First-principles data

| Compound | Case | Method | E_def,surf [eV] | E_def(adsorbate) [eV] | E_int between the deformed adsorbate and surface [eV] | E_ads,nl (nonlocal dispersion part of the adsorption energy) [eV] | ZPE change on adsorption [eV] | Highest adsorbate harmonic frequency [cm^-1] |
|---|---|---|---|---|---|---|---|---|
| SiCl2 adsorbed on the hydroxylated α-Al2O3 (0001) surface (15.3 bridging OH nm⁻²) | not dissociated, surface concentration 0.73E14 cm-2 | r2SCAN+rVV10 | 0.96 | 0.15 | -2.77 | -0.32 | 0.05 | 590 |